amorphous Hf38Zr29La21Al12 oxide by r2SCAN+rVV10 (remark: a learned potential made the glass; this method failed its lab check; its conductivities tend to be low) -> Allen-Feldman thermal conductivity (100 K) 0.400 W/(m K), Allen-Feldman thermal conductivity (150 K) 0.557 W/(m K), Allen-Feldman thermal conductivity (200 K) 0.673 W/(m K), Allen-Feldman thermal conductivity (250 K) 0.756 W/(m K), Allen-Feldman thermal conductivity (400 K) 0.886 W/(m K), Allen-Feldman thermal conductivity (500 K) 0.926 W/(m K)
glassy (La2O3)0.444(TiO2)0.37(ZrO2)0.148(Ta2O5)0.037 by r2SCAN+rVV10 (remark: a learned potential made the glass) -> mean Born charge (La) 4.22 e, mean Born charge (O) -2.54 e, mean Born charge (Ta) 5.79 e, mean Born charge (Ti) 4.24 e, mean Born charge (Zr) 4.99 e
glassy Ge26As15Se59 (at.%) by r2SCAN+rVV10 (remark: a learned potential made the glass; its conductivities tend to be high) -> Cahill-Pohl minimum thermal conductivity at 300 K 0.27 W/(m K), Cahill-Pohl minimum thermal conductivity at high temperature 0.28 W/(m K), longitudinal speed of sound 2.29 km/s, transverse speed of sound 1.25 km/s
glassy (ZrO2)0.682(La2O3)0.176(SiO2)0.141 by r2SCAN+rVV10 (remark: a learned potential made the glass) -> mean Born charge (La) 4.25 e, mean Born charge (O) -2.48 e, mean Born charge (Si) 3.46 e, mean Born charge (Zr) 5.02 e
glassy Al0.44Hf0.28La0.22Zr0.06O0.78N0.59 by DFT (r2SCAN) (remark: a learned potential made the glass) -> static dielectric constant 18.038
glassy Ge48Te20Se32 (at.%) by r2SCAN+rVV10 (remark: a learned potential made the glass) -> harmonic heat capacity (500 K) 0.287 J/(g K), harmonic heat capacity (600 K) 0.288 J/(g K)
glassy Ge17As10Te73 (at.%) by r2SCAN+rVV10 (remark: a learned potential made the glass) -> density 5.39 g/cm³
amorphous Ta55Hf27Al18 oxide by r2SCAN+rVV10 (remark: a learned potential made the glass; this method failed its lab check; its conductivities tend to be low) -> Allen-Feldman thermal conductivity (600 K) 0.863 W/(m K)
glassy Si8Sb16Te54.7S21.3 (at.%) by hybrid DFT (HSE06) (remark: a learned potential made the glass) -> theoretical gap without tail states 1.415 eV
glassy ZrO2–La2O3 (94.2 mol% ZrO2, 5.8 mol% La2O3) by r2SCAN+rVV10 (remark: a learned potential made the glass) -> density 5.532 g/cm³, Young's modulus 120.114 GPa, mean coordination of the cations 6.561, mean bond length 2.183 Å, formation energy -3.675 eV/atom
amorphous Si75Al25 oxynitride with 73% N by r2SCAN+rVV10 (remark: a learned potential made the glass) -> Cahill-Pohl minimum thermal conductivity at 300 K 1.5 W/(m K), Cahill-Pohl minimum thermal conductivity at high temperature 2.2 W/(m K), longitudinal speed of sound 9.33 km/s, transverse speed of sound 5.29 km/s
amorphous Ge19As10Te71 by r2SCAN with HSE06's shift (remark: a learned potential made the glass; this method failed a lab check: Tauc gap, between like materials) -> theoretical Tauc gap 0.640 eV